Simulation summary

We ran transition-state theory on HSE06-D3(BJ)//r2SCAN+rVV10 on tris(tert-butoxy)(hydroxy)silane adsorbed on a full inhibitor layer of (dimethylamino)trimethylsilane (bound by SiMe3(NMe2) + H* → SiC3H9* + C2H7N; 2.8 per nm²), less one molecule per cell, on a-SiO₂ with a surface OH coverage of 4.1 per nm² (surface cell area 1.45 nm²) (remark: not checked against measurements; one patch of a glass that a learned potential made; the slab has a lower form; with estimated vibrations) and found that its Arrhenius activation energy E_a,des for desorption of the intact molecule, T = 250 °C is 0.89 eV, its log10(k_des/s⁻¹) for molecular desorption at 150 °C is 9.0, its log10(k_des/s⁻¹) for molecular desorption at 250 °C is 11.1 and its log10(k_des/s⁻¹) for molecular desorption at 350 °C is 12.4. When bis(acetylacetonato)dioxomolybdenum adsorbed on bare Ru(0001) (1.57 nm² cell) is calculated with transition-state theory on rev-vdW-DF2//r2SCAN+rVV10 (remark: this method missed its lab check on desorption; a bond of the adsorbed molecule is much longer than in the gas), the Arrhenius activation energy E_a,des for desorption of the intact molecule, T = 250 °C is 3.21 eV, the log10(k_des/s⁻¹) for molecular desorption at 150 °C is -16.1, the log10(k_des/s⁻¹) for molecular desorption at 250 °C is -8.8, the log10(k_des/s⁻¹) for molecular desorption at 350 °C is -3.9 and the log10(k_des/s⁻¹) for molecular desorption at 450 °C is -0.3. When HfCl4 adsorbed on a full inhibitor layer of phenylphosphonic acid (bound by PhPO3H2 → PC6H6O3* + ½ H2; 2.0 per nm²), less one molecule per cell, on bare tungsten(110) (surface cell area 1.48 nm²) is calculated with transition-state theory on rev-vdW-DF2//r2SCAN+rVV10 (remark: not checked against measurements; with estimated vibrations), the Arrhenius activation energy E_a,des for desorption of the intact molecule, T = 250 °C is 2.67 eV, the log10(k_des/s⁻¹) for molecular desorption at 150 °C is -13.5, the log10(k_des/s⁻¹) for molecular desorption at 250 °C is -7.4 and the log10(k_des/s⁻¹) for molecular desorption at 350 °C is -3.3. When tris(acetylacetonato)ruthenium adsorbed on bare copper(111) (surface cell area 1.48 nm²) is calculated with transition-state theory on r2SCAN+rVV10 (remark: a lower, reacted state exists), the Arrhenius activation energy E_a,des for desorption of the intact molecule, T = 250 °C is 1.17 eV, the log10 of the prefactor of molecular desorption in s⁻¹ at 250 °C is 21.0, the log10(k_des/s⁻¹) for molecular desorption at 150 °C is 7.1, the log10(k_des/s⁻¹) for molecular desorption at 250 °C is 9.8, the log10(k_des/s⁻¹) for molecular desorption at 350 °C is 11.6 and the log10(k_des/s⁻¹) for molecular desorption at 450 °C is 12.9.